Computed values

At the DD-PBE0 on HSE06 geometries level, the (Lu_Hf–C_O) defect complex in monoclinic hafnium(IV) oxide (charge +2, spin 1/2, on the O site with 3 Hf at a mean 2.08 Å, about C1 symmetry, nucleus: O with 1 C at 1.37 Å, 1 Hf at 2.13 Å and 1 Lu at 2.28 Å, 1.37 Å from the atom with the most spin) shows a ¹⁷O isotropic hyperfine coupling constant of -13.3 MHz, an electron–nuclear dipolar coupling constant T for ¹⁷O (A∥ = A_iso + 2T) of -21.4 MHz, a ¹⁷O quadrupolar coupling constant CQ of -7.64 MHz and a net unpaired spin inside the atomic Voronoi polyhedron of 0.122 electrons.
According to HSE06, the (C_O–C_Al) defect complex in sapphire (aluminum(III) oxide) (charge 0, spin 1/2, about C1 symmetry, nucleus: O with 4 Al at 1.83 to 2.00 Å, 2.6 Å from the atom with the most spin) has a ¹⁷O isotropic hyperfine coupling constant of -30.7 MHz, an electron–nuclear dipolar coupling constant T for ¹⁷O (A∥ = A_iso + 2T) of -9.03 MHz, a ¹⁷O quadrupolar coupling constant CQ of 2.34 MHz, a ηQ of 0.54, a net unpaired spin inside the atomic Voronoi polyhedron of 0.055 electrons and a l = 0 projected spin population in the atom's PAW sphere of 0.004 electrons.